Calculated properties

GaBAs2 [R3m], neutral As antisite on the Ga site, 28-atom cell, μi = μi(pure element) by MACE-MPA-0 (machine-learned potential) → defect formation enthalpy ΔHf 0.96 eV
CuInSn2P4 [I-4], neutral Sn antisite on the Cu site, 32-atom cell, μi = μi(pure element) by DFT (LDA) (remark: doubtful: it includes the strain energy of another functional's geometry) → defect formation enthalpy ΔHf 2.48 eV
rock-salt silver bromide, neutral Br vacancy, silver-rich, 32 atoms/cell by PET-MAD-S 1.6 (machine-learned potential) → defect formation enthalpy ΔHf 0.56 eV
lithium hydroxide, neutral H vacancy in a sheet, 24-atom cell, μi = μi(pure element) by PBE+D3(BJ) → defect formation enthalpy ΔHf 2.92 eV
thortveitite-type yttrium disilicate, neutral native Y interstitial, 33-atom cell, μi = μi(pure element) by DFT-PBEsol → defect formation enthalpy ΔHf 3.84 eV
Pb2SnBr2I4 [P3m1], neutral Pb vacancy (next to 3 Br and 3 I), 36-atom cell, μi = μi(pure element) by DFT (LDA) (remark: doubtful) → defect formation enthalpy ΔHf 3.67 eV
ZrTiSn2S8 [C2/m], neutral Sn interstitial, 24-atom cell, from the pure elements by DFT (LDA) (remark: doubtful: it includes the strain energy of another functional's geometry) → defect formation enthalpy ΔHf -1.52 eV
CrGaO3 [R3c], neutral O vacancy, 40-atom cell, from the pure elements by DFT (r2SCAN) → defect formation enthalpy ΔHf 5.31 eV
nickel monoaluminide [R-3m], neutral Ni antisite on the Al site, nickel-rich, 32 atoms/cell by MACE-MPA-0 (machine-learned potential) → defect formation enthalpy ΔHf -0.67 eV
GaScO3 [Cm], neutral O vacancy (next to 1 Ga and 2 Sc), 30-atom cell, μi = μi(pure element) by DFT-PBE → defect formation enthalpy ΔHf 5.21 eV
NbWSe4 [P-6m2], neutral Nb antisite on the W site, 24-atom cell, μi = μi(pure element) by PET-OMat-S (machine-learned potential) (remark: doubtful: it includes the strain energy of another functional's geometry) → defect formation enthalpy ΔHf -1.07 eV
GeSi5 [I-4m2], neutral Ge vacancy, germanium-rich, 30 atoms/cell by RPBE (remark: doubtful: it includes the strain energy of another functional's geometry) → defect formation enthalpy ΔHf 2.98 eV